DFT results

An O atom (bonded to 1 In and 2 Zn at 1.91 to 2.14 Å) in amorphous indium zinc oxide with an atomic In:Zn ratio of 2:1 (undefected host, quenched structure no. 3) was studied in HSE06 on r2SCAN geometries (remark: such values missed their lab check; a learned potential made the glass), where its ¹⁷O NMR quadrupolar coupling parameter C_Q equals 2.57 MHz. Within ωB97M-V//r2SCAN+rVV10, the reaction Mg* + 2 Cl* + Hdmae(g) → Mg vacancy + MgCl(dmae)(g) + HCl(g) (dmae = 2-dimethylaminoethoxide) at a top Mg atom (originally bonded to 5 Cl) on MgCl2(10-14) (1.56 nm² cell) (remark: r2SCAN+rVV10 missed its lab check on which materials etch) is found to have an energy of the overall reaction per atom removed of 3.38 eV. Within TASK, a single aluminum vacancy near the interface of fully strained Al₀.₅Ga₀.₅N on (0001)-oriented GaN (in Al₀.₅Ga₀.₅N, 6.0 Å from interface 2 (GaN (0001̄), N face, against Al₀.₅Ga₀.₅N), 4 N neighbours) (remark: one site in one model; one charge is only metastable; the defect moves or rebonds away from this site; not converged with the cell's size; the same calculation in HSE06 missed its lab check) is found to have a defect transition level (+4/+3) above E_V of GaN of -0.72 eV and a defect transition level (+3/0) above E_V of GaN of -0.06 eV. Within ωB97X-D3(BJ), the pre-reaction complex of the gas-phase protolysis MoBr₄ + HN(CH₃)₂ → Mo(N(CH₃)₂)Br₃ + HBr (triplet multiplicity) is found to have a d(Mo–Br) for the bond broken by the reaction of 2.39 Å, a bond order (Mayer) of the Mo–Br bond broken on going from reactants to products of 1.09, a d(H–N) for the bond broken by the reaction of 1.02 Å, a bond order (Mayer) of the H–N bond broken on going from reactants to products of 0.94, a separation of the molybdenum and nitrogen atoms between which the reaction forms a bond of 2.31 Å and a Mo-N Mayer bond order (bond formed by the reaction) of 0.41.